{"compound": "o-Hf0.5Zr0.5O2(100)/a-Al2O3 heterostructure", "system": "O atom (bonded to 3 Al at 1.76 to 1.85 Å; 4.7 Å into the amorphous Al2O3 from the interface) in a stack", "method": "DFT-HSE06", "remark": "one small model of the interface; the alloy is an ordered stand-in", "net charge on O from ground-state IAO population analysis [e]": -0.90}
{"compound": "amorphous In2O3", "system": "O atom (bonded to 3 In; 3.86 Å from the defect) at an O vacancy holding one H (charge +1; as H on metal; the missing O was bonded to 3 In; nearest metals In at 2.1 Å, In at 2.3 Å, In at 3.1 Å, In at 3.7 Å and In at 3.9 Å)", "method": "LAK on r2SCAN geometries", "remark": "such values missed their lab check; a learned potential made the glass; includes a lasting rearrangement of the glass", "¹⁷O QCC (C_Q) [MHz]": 3.62}
{"compound": "atomic F on the (110) surface of GaAs whose topmost Ga and As atoms each carry one OH and one H, respectively", "system": "at an adsorbate coverage of 0.74 per square nanometre", "method": "rev-vdW-DF2//r2SCAN+rVV10", "remark": "not checked against measurements; a self-trapped state could be lower; the gap nearly closes, so it's sensitive to the cell and method; the surface is metastable, as it has a lower form; at best metastable, as a reacted form is lower in r2SCAN+rVV10; a bond of the surface opens", "binding energy to the surface (negative if bound) [eV]": -3.49, "ΔE_ads relative to ½ F2(g) [eV]": -2.31}
{"compound": "gas-phase reaction Al(CH3CH(CH3)O)I2 → Al(CH3CH(CH3)O)I + I", "method": "ωB97M(2)//PBE0-D3(BJ)", "remark": "not checked against measurements", "enthalpy of reaction at 298 K [kJ/mol]": 335.2}
{"compound": "ZnO (zinc monoxide)", "system": "substitutional Co on the Zn site, charge +1, spin 2, about Cs symmetry, nucleus: O with 4 Zn at 1.96 to 2.00 Å, 3.2 Å from the atom with the most spin", "method": "DD-PBE0 on HSE06 geometries", "¹⁷O hyperfine coupling (Axx + Ayy + Azz)/3 [MHz]": 0.68, "¹⁷O anisotropic HFCC A_aniso (A∥ = A_iso + 2A_aniso) [MHz]": -0.22, "electric quadrupole interaction constant eQV_zz/h of O-17 [MHz]": 0.23, "Voronoi atomic spin population ρ [electrons]": -0.001}
{"compound": "reaction CH3O* → HCHO* + H* on Si-terminated ZrSi2(021) (axes c < a < b)", "method": "r2SCAN+rVV10//rev-vdW-DF2", "remark": "the same calculation in rev-vdW-DF2 missed its lab check", "barrier height from the adsorbed reactant to the transition state [eV]": 1.74}
{"compound": "monoclinic gallium sesquioxide", "system": "substitutional N on the O site complexed with a missing O atom, charge +2, spin 1/2, on the O site with 4 Ga at a mean 2.01 Å and the O site with 3 Ga at a mean 1.87 Å, about C1 symmetry, nucleus: Ga with 6 O at 1.92 to 2.09 Å, 3.43 Å from the atom with the most spin", "method": "DFT-HSE06", "e²qQ/h for ⁶⁹Ga [MHz]": 12.4, "quadrupolar asymmetry parameter ηQ": 0.36, "Voronoi atomic spin population ρ [electrons]": -0.001}
{"compound": "W (wolfram)", "space_group": "Im-3m", "system": "uniaxial strain ⊥ (111), zero transverse strain", "method": "DFT-PBEsol", "tensile stress (true) at 1.2% extension [GPa]": 5.93, "tensile stress (true) at 3% extension [GPa]": 13.8, "tensile stress (true) at 6% extension [GPa]": 24.4, "tensile stress (true) at 9% extension [GPa]": 32.7, "tensile stress (true) at 12% extension [GPa]": 38.7, "tensile stress (true) at 15% extension [GPa]": 43.1}
{"compound": "Si(100)-(2×1), with one H on each dimer atom", "system": "inhibitor layer of butanal (bound by butanal + H* → C4H9O*), 1.18 nm² cell", "method": "ωB97M-V//r2SCAN+rVV10", "remark": "r2SCAN+rVV10 missed its lab check on layers' densities and losses; this layer may not form", "incremental reaction energy per molecule from 0 to 0.8 molecules per nm² [eV]": -1.94, "incremental reaction energy per molecule from 0.8 to 1.7 molecules per nm² [eV]": -1.94, "incremental reaction energy per molecule from 1.7 to 2.5 molecules per nm² [eV]": -2.01, "incremental reaction energy per molecule from 2.5 to 3.4 molecules per nm² [eV]": -2.12, "incremental reaction energy per molecule from 3.4 to 4.2 molecules per nm² [eV]": -1.92, "incremental reaction energy per molecule from 4.2 to 5.1 molecules per nm² [eV]": -2.16}
{"compound": "gas-phase reaction MoO2Cl2(py) → MoO2Cl2 + pyridine", "system": "py: pyridine", "method": "ωB97M(2)//PBE0-D3(BJ)", "remark": "this method missed its lab check", "enthalpy of bond dissociation at 298 K [kJ/mol]": 79.8}
{"compound": "amorphous indium gallium zinc oxide with an atomic ratio of In:Ga:Zn = 2:2:1", "system": "O atom (bonded to 2 Ga and 1 Zn at 1.87 to 1.95 Å), defect-free quenched configuration #7", "method": "HSE06 on r2SCAN geometries", "remark": "such values missed their lab check; a learned potential made the glass", "¹⁷O QCC (C_Q) [MHz]": 3.86}
{"compound": "H3PO4-aided reaction of Si(NHSiH3)F2-NHSiH3 (SiN cluster model) with liquid water to break the Si-N bond", "system": "associative alternative to the lowest reaction path identified, at 1 M etchant with 3 more explicit waters", "method": "LC-ωPBE-D3(BJ)/SMD//B3LYP-D4", "remark": "this method missed its lab check; ωB97M-V's Si-N barriers are far below those from measured etch rates", "Gibbs free energy barrier at 25 °C (largest rise from the reactants or any preceding minimum) [kJ/mol]": 69.3}
{"compound": "gas-phase dissociative ionization e⁻ + GeCl3(NEtMe) → GeCl3⁺ + NEtMe + 2 e⁻", "method": "ωB97M-V//ωB97X-D3(BJ)", "remark": "not checked against measurements", "thermochemical threshold Eth(0 K) [eV]": 11.52}
{"compound": "the gas-phase dissociative electron attachment e⁻ + PhCF3 → C7H4F3⁻ (SMILES FC(F)(F)c1[c]cccc1) + H", "system": "parent molecule: trifluoromethylbenzene", "method": "PBE0-D3(BJ)//ωB97X-D3(BJ)", "remark": "not checked against measurements", "thermochemical threshold Eth(0 K) [eV]": 3.15}
{"compound": "antipolar Pbca HfO2 co-doped with 12.5% Al and 6.25% Ti on the cation sublattice and charge-compensated by 3.12% vacancies on the O sublattice", "system": "fully relaxed, single Hf26Al4Ti2O62 SQS", "method": "r2SCAN+rVV10", "mean Bader charge on Al atoms [e]": 2.59, "mean Bader charge on Hf atoms [e]": 2.72, "mean Bader charge on Ti atoms [e]": 2.35, "mean Bader charge on O atoms [e]": -1.38}
{"compound": "Pd2Si (dipalladium silicide)", "space_group": "P-62m", "system": "O at a vacancy trap on the Si sublattice, the lowest of the inequivalent Si sites, O next to 1 Si, host Si displaced off the lattice sites", "method": "PBEsol on rescaled r2SCAN geometries", "remark": "not checked against measurements", "binding energy of interstitial oxygen to the vacancy excluding ZPE (positive for attraction) [eV]": 0.79, "vacancy trap binding energy for the oxygen interstitial (attraction positive, r2SCAN ZPVE included) [eV]": 0.80}
{"compound": "amorphous indium gallium zinc oxide with an atomic ratio of In:Ga:Zn = 1:3:6", "system": "O atom (neighbours Ga at 1.84 Å (which has 4 O), Ga at 1.87 Å (5 O), Zn at 1.92 Å (4 O)), non-defective cell, melt-quench realization 4, spectrum broadened by 1 eV, photon energies calibrated using the experimental ZnO peak", "method": "r2SCAN with half a core hole", "remark": "not checked against measurements; a learned potential made the glass", "σ_abs at the only O K-edge peak [Mb]": 1.46}
{"compound": "β-Si3N4", "space_group": "P63/m", "system": "N on Si's site, net spin 1 μB at charge -4 and 0 μB at charge -5", "method": "HISS", "remark": "one charge is never the lowest (negative U); the same atoms are lower as another defect; an unsure charge correction; such values missed their lab check", "relaxation energy in charge state -4, from the equilibrium geometry of charge state -5 [eV]": 1.68, "HR factor, q = -4, starting at the q = -5 geometry": 37, "1D effective phonon energy ħΩ, charge -4, -4/-5 CCD [meV]": 41, "relaxation energy in charge state -5, from the equilibrium geometry of charge state -4 [eV]": 1.43, "HR factor, q = -5, starting at the q = -4 geometry": 29, "1D effective phonon energy ħΩ, charge -5, -4/-5 CCD [meV]": 45}
{"compound": "Ba2N", "space_group": "R-3m", "system": "r2SCAN structure", "method": "DFT-r2SCAN", "remark": "without dispersion, so weakly bound layers or chains may lie too far apart", "areal ballistic conductance for transport normal to the (0001) plane [×10¹⁵ S/m²]": 0.0605, "areal ballistic conductance for transport normal to the (10-10) plane [×10¹⁵ S/m²]": 0.230, "areal ballistic conductance for transport normal to the (11-20) plane [×10¹⁵ S/m²]": 0.242, "areal ballistic conductance for transport normal to the (10-11) plane [×10¹⁵ S/m²]": 0.229}
{"compound": "isolated neutral F–Ru atom pair", "system": "lowest-energy electronic solution found, vs. two non-interacting atoms", "method": "scalar-relativistic CCSD(T)", "remark": "not checked against measurements; less sure, as one determinant describes the pair poorly", "interatomic potential energy U(r) at r = 1.6 Å [eV]": -2.615}
{"compound": "aqueous hydrolysis of the silicon model compound SiH2(OH)-SiH(SiH3)2 at the Si-Si bond", "system": "model with 3 extra explicit waters, reacting directly in pure water without forming an adduct", "method": "ωB97M-V/SMD//B3LYP-D4", "remark": "this method missed its lab check", "reactant complex (RC) electronic energy relative to infinitely separated reactants [kJ/mol]": -34.5, "electronic energy of the first transition state relative to the separated reactants (Si-O forms, Si-Si breaks and H transfer) [kJ/mol]": 30.1, "electronic energy of the reaction intermediate (bond broken, new group bound to the centre) relative to the isolated reactants [kJ/mol]": 9.1, "second-step (H transfer) transition-state electronic energy relative to the reactants at infinite separation [kJ/mol]": 18.5, "E_elec(PC) rel. to isolated reactants [kJ/mol]": -122.4}
{"compound": "P substituting for one Ti atom 4.6 Å beneath the Si/Ti-terminated (131) surface of C54 TiSi2", "system": "indices refer to a cell with a < b < c", "method": "BEEF-vdW on rescaled rev-vdW-DF2 geometries", "remark": "the same calculation in rev-vdW-DF2 missed its lab check on pure metals", "reaction energy of P-for-Ti substitution by PH3 gas, with 3/2 H2(g) and solid Ti as by-products [eV]": 3.61}
{"compound": "the aqueous cleavage of the Si-O bond of SiF3-OB(OH)2 (a cluster model of borosilicate glass) by HF2⁻", "system": "3 further explicit waters, etchant at 1 mol/L, associative path", "method": "ωB97M-V/SMD//B3LYP-D4", "remark": "this method missed its lab check; no saddle was found, so a constrained structure stands in for it", "relative electronic energy of TS1 (Si–F bond forming, separated reactants = 0) [kJ/mol]": -38.2}
{"compound": "La-doped wurtzite GaN with La on 16.7% of cation sites", "system": "single-domain (0001) epitaxial film, -3% biaxial strain, alloy modeled by one Ga40La8N48 SQS", "method": "r2SCAN+rVV10", "remark": "not checked against measurements", "elastic constant C11 [GPa]": 287, "elastic constant C12 [GPa]": 161, "elastic constant C13 [GPa]": 119, "elastic constant C33 [GPa]": 324, "elastic constant C44 [GPa]": 57}